Simulation summary

With HSE06 + Boltzmann transport with a constant mean free path, we obtain for La<sub>3</sub>Sn<sub>5</sub> (space group Cmcm, no. 63) (structure optimized with r2SCAN, axes chosen so that c > a > b) (remark: not checked against measurements) a three-axis average of the transverse orbital MR at a field-mean free path product of 100 T nm of 4.7 %, a three-axis average of the transverse orbital MR at a field-mean free path product of 1000 T nm of 87 %, an orbital magnetoresistance with field parallel to current (average of three axes, B times mean free path = 100 T nm) of 2.5 % and an orbital magnetoresistance with field parallel to current (average of three axes, B times mean free path = 1000 T nm) of 36 %.
With rev-vdW-DF2//r2SCAN+rVV10, we obtain for the reaction O-H* + MoO2Cl2 → O-MoO2Cl* + HCl at a full inhibitor layer of chlorotrimethylsilane (bound by SiMe3Cl + H* → SiC3H9* + HCl; 2.7 per nm²), less one molecule per cell, on OH-terminated amorphous Al<sub>2</sub>O<sub>3</sub> (7.2 OH nm⁻²) (1.11 nm² supercell) (remark: not checked against measurements; one patch of a glass that a learned potential made; the slab has a lower form) an apparent barrier (transition state vs. separated reactants) of 0.10 eV, an E<sub>a</sub> from the adsorbed state of 1.03 eV, a ΔE<sub>rxn</sub> (separated reactants → adsorbed products) of -0.48 eV and an overall reaction energy, separated reactants to separated products of -0.13 eV.
Calculations on the reaction O-[C8H11O2Si]* + Ru(EtCp)2 → O-Ru(EtCp)* + [C8H11O2Si]EtCp (Ru(EtCp)2 = bis(ethylcyclopentadienyl)ruthenium) at a full inhibitor layer of trimethoxy(phenyl)silane (bound by SiPh(OMe)3 + H* → SiC8H11O2* + CH4O; 2.1 per nm²), less one molecule per cell, on amorphous SiO2 with 4.1 OH per nm² (1.45 nm² cell) with rev-vdW-DF2//r2SCAN+rVV10 (remark: not checked against measurements; a higher saddle may lie on the way; from a constrained structure, not a true saddle; one patch of a glass that a learned potential made; the reference layer relaxed to a lower form; the slab has a lower form) yield an apparent barrier (transition state vs. separated reactants) of 3.70 eV and an E<sub>a</sub> from the adsorbed state of 4.57 eV.
With RPBE, we obtain for a single Ir adatom on Ru(0001), with a full layer of H in fcc hollows (remark: the same calculation in r2SCAN+rVV10 missed its lab check on metal adatoms; the adatom is metastable, as it's lower once it enters or rearranges the surface) an atomic adsorption energy with respect to the isolated atom (negative means binding) of -3.997 eV.
Calculations on the reaction Al(Cp)* → Al* + (Cp)* on Al/Sc-terminated Al3Sc(111) with rev-vdW-DF2 (remark: this method missed its lab check) yield an activation barrier relative to the adsorbed reactant of 0.36 eV and a transition-state energy relative to the gas-phase reactant of -1.34 eV.
With r2SCAN+rVV10, we obtain for polar orthorhombic (Pca21) Hf0.5Zr0.5O2 with Si on 6.25% of the cation sites and uncompensated vacancies on 1.56% of the O sites (stress-free, one quasi-random Hf15Zr15Si2O63 cell, single domain, axis 1 the long one and 3 along the polarization as counted from fluorite) (remark: not checked against measurements) an elastic tensor component C<sub>44</sub> of 78 GPa, an elastic tensor component C<sub>55</sub> of 35 GPa and an elastic tensor component C<sub>66</sub> of 93 GPa.
With DFT-PBEsol, we obtain for the 180-degree domain wall lying in the (100) plane of tetragonal BaTiO<sub>3</sub> (-1% biaxial strain, ⊥ P<sub>s</sub>) (remark: not checked against measurements) a domain wall formation energy (DWE) of 14.5 mJ/m², an energy barrier for domain-wall motion by one step, per unit area of 51.0 mJ/m² and a domain-to-domain polarization change, ΔP of 80.4 μC/cm².
With PBEsol on HSE06 geometries, we obtain for a Ge substitutional complexed with interstitial Si in diamond cubic silicon (charge -1, spin 1/2, about Cs symmetry, nucleus: Si with 4 Si at 2.34 to 2.36 Å, 5.05 Å from the atom with the most spin, mean of 2 alike) (remark: probably depends on the cell's size; sensitive to the k-mesh) a site spin magnetisation (Voronoi-cell integration) of 0.009 electrons.
With scalar-relativistic PBE0, we obtain for the N–Mg pair (neutral atoms, isolated) (lowest-energy state found, with respect to the isolated atoms) (remark: not checked against measurements) an E<sub>int</sub> at R = 1.3 Å of 6.780 eV, an E<sub>int</sub> at R = 1.4 Å of 3.780 eV, an E<sub>int</sub> at R = 1.5 Å of 1.810 eV, an E<sub>int</sub> at R = 1.6 Å of 0.631 eV, an E<sub>int</sub> at R = 1.8 Å of -0.448 eV and an E<sub>int</sub> at R = 2 Å of -0.856 eV.
With HSE06-D3(BJ)//r2SCAN+rVV10, we obtain for the reaction CaCl2* → Ca vacancy + CaCl2(g) at a top Ca atom (originally bonded to 7 F) on CaF2(111) (1.52 nm² cell) (remark: not checked against measurements) an E<sub>des</sub> of the etch product of 6.43 eV.
Calculations on scandium-on-silicon-site plus silicon monovacancy pair in scandium monosilicide (space group Cmcm, no. 63) with DFT (r2SCAN) (remark: this method missed its lab check on diffusion in compounds; uses lower magnetic states in which it wasn't relaxed) yield a migration energy along c, referenced to the lowest-energy metastable state on the migration path of 0.85 eV.
With DFT (r2SCAN), we obtain for carbon interstitial at the coincident-site interface joining CoAl(110) to the Si-terminated 3C-SiC(111) face (area per solute 0.90 nm², supercell with 8:11 surface cells, rotation angle 12.4°, in-plane strains in SiC of 3.1% and -3.3%) (remark: not checked against measurements; an idealized interface, with no sites tried inside the SiC; the host has moments that may be an artifact; may not be fully relaxed; the interface was relaxed in a higher electronic state) a segregation energy at the most stable site, relative to an interstitial site in bulk CoAl (negative = favourable) of -2.40 eV.
Calculations on Mo replacing Si in 4H-silicon carbide (ground-state configuration in each charge state) with DFT (r2SCAN) (remark: not checked against measurements) yield a lowest principal elastic dipole moment at charge 0 (positive sign: defect expands the lattice) of 7.8 eV, a middle principal value of the elastic dipole tensor P<sub>ij</sub> at q = 0 (positive = expands the crystal) of 12.2 eV and an elastic dipole tensor, max. principal value (q = 0, > 0 for expansion) of 12.2 eV.
With rev-vdW-DF2//PBE0-D3(BJ), we obtain for the gas-phase reaction MoOI4 → MoOI3 + I (remark: not checked against measurements) a ΔH_298K of reaction of 107.7 kJ mol⁻¹.
With HSE06 on r2SCAN geometries, we obtain for an O atom (bonded to 2 In and 2 Ga; to 2 In and 1 Ga without the defect; 2.80 Å from the defect) at interstitial H (charge -1; as H on metal; nearest metals Zn at 1.8 Å, In at 1.9 Å, Zn at 2.7 Å, Ga at 2.7 Å and In at 2.8 Å) in a-InGaZnO<sub>4</sub> at a low density of 5.24 g/cm³ (remark: such values missed their lab check; a learned potential made the glass; usually not the lowest form at this charge; includes a lasting rearrangement of the glass) a ¹⁷O quadrupole coupling constant (C_Q) of 5.02 MHz.
Calculations on a freestanding 0.7 nm thick membrane with (110) surface orientation, made of tantalum (space group Im-3m, no. 229) (3 layers of atoms, upper face decorated with ordered chlorine adatoms (6.5 nm⁻²), J ∥ [001], T = 300 K) with DFT (r2SCAN) (remark: not checked against measurements) yield a ballistic conductance per unit width at E − E<sub>F</sub> = -0.2 eV of 11.4 G₀/nm, a ballistic conductance per unit width at E − E<sub>F</sub> = -0.1 eV of 12.1 G₀/nm, a ballistic conductance per unit width at E − E<sub>F</sub> = +0.1 eV of 11.5 G₀/nm and a ballistic conductance per unit width at E − E<sub>F</sub> = +0.2 eV of 10.8 G₀/nm.